Simulation summary

orthorhombic Mg2N4NaTc (Pmn21, orthorhombic)
functional: r2SCAN
mean atoms-in-molecules (AIM) charge on Na: 0.85 e
mean atoms-in-molecules (AIM) charge on Mg: 1.71 e
mean atoms-in-molecules (AIM) charge on Tc: 2.05 e
mean atoms-in-molecules (AIM) charge on N: -1.58 e